Calculated properties

| crystal | space group | case | functional | remark | result |
|---|---|---|---|---|---|
| one Ti atom on free-standing monolayer h-BN with a 21.8° tilt boundary of pentagons and heptagons, with N-N bonds | - | - | rev-vdW-DF2 on r²SCAN+rVV10 geometries | the same calculation in r2SCAN+rVV10 missed its lab check; a lower path may be missing; the highest hop lies on one face, not in the crossing | transition-state energy relative to the isolated atom, for passage through the sheet -0.25 eV; energy of the penetration transition state referenced to the adatom on the pristine sheet 0.67 eV |
| complexation reaction [NbOF$_2$(OH)(H$_2$O)$_2$] + HF ⇌ [NbOF$_3$(H$_2$O)$_2$] + H$_2$O in aqueous medium | - | - | ωB97M-V/C-PCM//B3LYP-D4 with no outer waters | not checked against measurements, and ωB97M-V/SMD's mean absolute error on binding constants is 8.1 log units | logarithmic equilibrium constant log K at 25 °C 6.6 |
| β-phase Si$_3$N$_4$ (0001) surface with areal densities of 6.0 NH$_2$/nm² and 6.0 NH/nm² | - | band of the symmetric N-H stretch of hydrogen-bonded NH2 bonded to Si (one mode per cell) at the reacting site after the step N-H* + MoCl5 → N-MoCl4* + HCl, A$_{cell}$ = 1.5 nm² | PBEsol | not checked against measurements; the product may have lower forms | infrared intensity I$_⊥$ (per cell, field perpendicular to the surface plane) 3.5 km/mol |
| antipolar orthorhombic (Pbca) Hf0.5Zr0.5O2 with Sr on 9.38% of the cation sites and compensating vacancies on 4.69% of the O sites | - | stress-free, one quasi-random Zr15Hf14Sr3O61 cell | PBEsol | not checked against measurements | calculated band-gap energy (counting any defect levels) 3.88 eV |
| monoclinic ZrO$_2$ | - | zirconium-site osmium, N↑ − N↓ equivalent to 1 μB at q = -3 and 0 μB at q = -4, higher-lying local minimum at q = -4 | r2SCAN | one charge is never the lowest (negative U); it has rearranged away from the named sites; one charge would lose its carrier to a band | offset ΔQ of the potential energy curve minima for charge states -3 and -4 2.58 amu^½ Å; largest shift in atomic position between the relaxed -3 and -4 charge states 0.17 Å |
| MoH2Cp2 adsorbed on Mo(110) | - | - | RPBE//rev-vdW-DF2 | the same calculation in rev-vdW-DF2 missed its lab check on binding energies; some starts fell apart, so it may be short-lived | adsorption free energy in the harmonic approximation at 200 °C and 10 Pa 0.42 eV; adsorption free energy in the harmonic approximation at 300 °C and 10 Pa 0.72 eV; adsorption free energy in the harmonic approximation at 400 °C and 10 Pa 1.00 eV |
| the Σ31 (7-32)[11-2] symmetric tilt grain boundary in CsCl-type IrAl | - | - | PBEsol | not checked against measurements | W$_{sep}$ (work of separation) 3.64 J m⁻² |
| reaction SbCl$_2$Br⁺(g) → SbCl$_2$(g) + Br⁺(g) | - | - | ωB97M-V//ωB97X-D3(BJ) | not checked against measurements | reaction energy for dissociation at 0 K 4.32 eV |
| amorphous Ta2O5 with 4.7 OH per nm² | - | reaction O-H* + HfCpCl3 → O-Hf(C5H5)Cl2* + HCl (HfCpCl3 = trichloro(cyclopentadienyl)hafnium), 1.27 nm² cell, gas at 10 Pa | transition-state theory on HSE06-D3(BJ)//r²SCAN+rVV10 | r2SCAN+rVV10 missed its lab check on sticking probabilities; includes a surface proton's move; one patch of a glass that a learned potential made; other bonds change too; the slab has a lower form; with estimated vibrations | log10(net TOF / s⁻¹) at 150 °C, without competing reactions 3.0; log10(net TOF / s⁻¹) at 250 °C, without competing reactions 4.0; log10(net TOF / s⁻¹) at 350 °C, without competing reactions 4.0; log10(net TOF / s⁻¹) at 450 °C, without competing reactions 4.0 |
| gas-phase dissociation SnH2(iPr)⁺ → SnH2 + iPr⁺ | - | - | ωB97M-V//ωB97X-D3(BJ) | not checked against measurements | reaction energy for dissociation at 0 K 1.73 eV |
| dicobalt hexacarbonyl tert-butylacetylene adsorbed on fluorinated monoclinic HfO2(-111), with 18.3 F per nm² | - | non-dissociative adsorption, θ = 0.76 nm⁻² | r²SCAN+rVV10 | the surface is metastable, as it has a lower form; a bond of the surface opens | shortest interfacial O-Hf bond, adsorbate O to substrate Hf 2.42 Å; largest Co-C bond length change upon adsorption -0.059 Å; largest C-O bond length change upon adsorption 0.025 Å |
| extra In atom in porous OSG (SiCOH) with CH3:Si = 2:3 | - | averaged over cells with only the lowest-energy site of each counted | PBEsol on r²SCAN geometries | not checked against measurements; the glass is a bond-switching model; inside a band | double donor level (+2/+1) above E$_v$ -0.80 eV |
| silver in place of an tantalum atom in amorphous Ta$_4$N | - | unweighted average over sites | r2SCAN | not checked against measurements; a learned potential made the glass; sites were chosen for an easy hop of the host's atom | binding energy of the solute–V_Ta pair at neighbouring sites (positive = bound) 0.17 eV |
| LiAl | Fd$\bar{3}$m, cubic | randomly placed Li atoms on Al sites, c = 6.2/100 per lattice site, or 12% relative to Al sites only, static ions, directional average | LDA + Kubo-Greenwood on PBEsol geometries | not checked against measurements; over 15% unsure, as the sampled cells differ | ρ$_{res}$ 65.8 μΩ-cm; residual electrical resistivity normalized by defect concentration 11 μΩ cm per % of sites |
| amorphous oxide of In and Zn in the atomic ratio 5:1 | - | In atom (bonded to 4 O; 2.99 Å from the defect) at an O vacancy (charge 0; the missing O was bonded to 3 In and 1 Zn; nearest metals In at 1.8 Å, Zn at 2.4 Å, In at 2.6 Å, In at 2.7 Å and In at 3.0 Å) | r2SCAN | such values missed their lab check, which had only other elements; a learned potential made the glass; it may ionize in a larger cell | C_Q(¹¹⁵In) 284 MHz; asymmetry parameter η of the electric field gradient tensor 0.41 |
| the reaction SiCH3* + H* → CH4* + Si* on Si-terminated TaSi2(10-12) | - | - | harmonic transition-state theory on optB88-vdW//rev-vdW-DF2 | the same calculation in rev-vdW-DF2 missed its lab check on barriers | log₁₀(k$_1$/s⁻¹), forward step, per site with θ = 1 for each adsorbed reactant, T = 200 °C -10.4; log₁₀(k$_1$/s⁻¹), forward step, per site with θ = 1 for each adsorbed reactant, T = 300 °C -6.2; log₁₀(k$_1$/s⁻¹), forward step, per site with θ = 1 for each adsorbed reactant, T = 400 °C -3.2; lg(k$_{rev}$/s⁻¹) at 300 °C, site-normalised, unit coverages -5.2 |
| rutile GeO$_2$ | - | oxygen-site arsenic | DD-RSH-CAM | a further charge may be stable; this method missed its lab check | highest stable charge state 5 e; lower limit of the stable charge states -1 e |
| amorphous-phase InGaZnO$_4$ | - | Zn atom (neighbours O at 1.97, 2.05 and 2.18 Å; H at 1.72 and 1.77 Å; nearest metal Zn at 2.69 Å; 1.7 Å from the defect) at an O vacancy holding two H (charge 0; as two H on metals; the missing O was bonded to 1 Ga and 3 Zn; nearest metals Zn at 1.7 Å, Zn at 1.9 Å, Zn at 2.5 Å, Ga at 3.1 Å and In at 3.4 Å) | HSE06 on r²SCAN geometries | such values missed their lab check; a learned potential made the glass; the sign means little, as η is near 1 | ⁶⁷Zn quadrupolar coupling constant C_Q 11.2 MHz; asymmetry parameter η of the electric field gradient tensor 0.98 |
| clean (111) facet of Cu | - | reaction RuO4 → RuO4* (between the inhibitors) at a full inhibitor layer of 1,2,4-triazole (bound by triazole → C2H2N3* + ½ H2; 5.4 per nm²), slab cell with a surface area of 1.48 nm² | optB88-vdW//r²SCAN+rVV10 | not checked against measurements; a structure isn't fully relaxed; the inhibitors move aside, over an unknown barrier | adsorbed-product state energy with respect to the isolated reactants -1.35 eV |
| gas-phase ion-pair formation e⁻ + Si(O)MeCl → Si(O)Me⁺ + Cl⁻ + e⁻ | - | - | ωB97M-V//ωB97X-D3(BJ) | not checked against measurements | thermochemical onset at 0 K 9.11 eV |
| clean (0001) facet of Ru | - | reaction RuO4 → RuO3* + O* at a full inhibitor layer of hexafluoroacetylacetone (enol) (bound by Hhfac → C5HO2F6* + ½ H2; 2.5 per nm²), less one molecule per cell,, slab cell with a surface area of 1.57 nm² | optB88-vdW//r²SCAN+rVV10 | not checked against measurements; from a constrained structure, not a true saddle; the inhibitors move aside, over an unknown barrier | E$_{TS}$ − E(separated reactants) -3.62 eV; reaction barrier from the adsorbed state 0.45 eV; E$_{TS}$(inhibited) − E$_{TS}$(uninhibited), each at its best site 0.94 eV |
| SiBr$_2$I$_2$* on the Si-terminated hexagonal MoSi$_2$(10$\bar{1}$1) surface | - | - | detailed balance with unit sticking on optB88-vdW//rev-vdW-DF2 | the same calculation in rev-vdW-DF2 missed its lab check on binding energies | desorption rate constant at 200 °C, log10(k/s⁻¹) 9.7; desorption rate constant at 300 °C, log10(k/s⁻¹) 11.0; desorption rate constant at 400 °C, log10(k/s⁻¹) 11.9 |
| free-standing monolayer MoS2 (2H) under 4% biaxial tension | - | - | dielectric-dependent range-separated hybrid r²SCAN | - | calculated E$_{gap}$ 1.76 eV |
| wurtzite GaN | P6$_3$mc, hexagonal | gallium-site boron, neutral defects, 1 × 10²⁰ cm⁻³, directionally averaged | PBEsol (partly with r²SCAN force constants) + T-matrix and Boltzmann transport | the same calculation in r2SCAN missed its lab check; from a small supercell, whose images affect the defect strongly | κ$_{ph}$ at room temperature for a 20 nm phonon-boundary scattering length 16.8 W/(m K); κ$_{ph}$ at room temperature for a 100 nm phonon-boundary scattering length 39.3 W/(m K); κ$_{ph}$ at room temperature for a 1000 nm phonon-boundary scattering length 82.6 W/(m K) |
| LiRhIn2 | Fm-3m | - | r2SCAN | - | a-axis lattice constant 6.465 Å |
| one platinum atom on an unsupported 1H-MoSe$_2$ monolayer with two neighbouring columns of selenium removed | - | - | r²SCAN+rVV10 | this method missed its lab check | E$_{ads}$ at the most favorable site, referenced to the isolated atom, positive for binding 5.69 eV; transition-state energy relative to the isolated atom, for passage through the sheet -5.46 eV; adsorption energy at the most stable site relative to bulk Pt, negative if more stable than the bulk 0.42 eV; E$_{TS}$ for penetration vs. bulk Pt 0.65 eV; energy of the lowest-energy site referenced to the adatom on the pristine sheet -2.70 eV; energy of the penetration transition state referenced to the adatom on the pristine sheet -2.47 eV |
| wz-AlN with a cation-site Sc concentration of 41.7% | - | (0001) film, biaxial strain ε = +2%, one Al$_{28}$Sc$_{20}$N$_{48}$ quasirandom cell, no domain walls | r2SCAN | not checked against measurements | e31 piezoelectric coefficient -0.78 C/m2; e15 piezoelectric coefficient -0.09 C/m2; clamped-film piezoelectric coefficient e$_{31}$,f -4.64 C/m2 |
| Sb_3 on clean TiN(100) | - | most stable configuration found, no reaction with the surface | PBEsol | the same calculation in r2SCAN+rVV10 missed its lab check | binding energy per atom relative to isolated adatoms (positive = bound) 0.14 eV; energy cost of splitting off one atom as an isolated adatom 0.71 eV; E$_b$/n relative to isolated gas-phase atoms (positive = bound) 2.94 eV |
| (010) crystal face of the non-centrosymmetric orthorhombic Pca2_1 polymorph of Hf$_{0.5}$Zr$_{0.5}$O$_2$ | - | polar axis c, with water at a chemical potential of -1.5 eV from a free molecule's energy at 0 K, lowest termination found | r²SCAN+rVV10 | not checked against measurements | water coverage 7.5 H2O per nm² |
| Si(111) surface with all other surface sites capped by H | - | reaction SiHCl3(g) → SiCl3* + H* (dissociative adsorption) at two neighbouring top atoms (bare Si and bare Si), lateral cell area of 1.15 nm² | RPBE//r²SCAN+rVV10 | not checked against measurements | E$_{ads}$ before reaction (negative = bound) 0.22 eV; E$_{rxn}$ (product vs. separated reactants) -1.76 eV |
| LuNiGa4 | Cmcm | r2SCAN structure, axes a < c < b | r²SCAN+SOC + Boltzmann transport with a constant mean free path | the same calculation in r2SCAN missed its lab check; so anisotropic that a polycrystal's value can lie far from the mean | single-band carrier concentration at 295 K from the absolute value of the mean R$_H$ 2.71 ×10²² cm⁻³; μ$_H$/λ at 295 K (mean free path λ in nm) 1.45 cm²/Vs |
| O-vacancy defect in an a-In-Zn-O film composition of In:Zn = 1:3 (atomic) | - | realization no. 7 of the 153-atom cell | HSE06 + transition-state theory with r²SCAN prefactors | a learned potential made the glass; not checked against measurements; corrected for the glass's own relaxation | log10(D [cm²/s]) (q = +2, T = 100 °C) -18.5; log10(D [cm²/s]) (q = +2, T = 200 °C) -14.9; log10(D [cm²/s]) (q = +2, T = 300 °C) -12.7; log10(D [cm²/s]) (q = +2, T = 400 °C) -11.1 |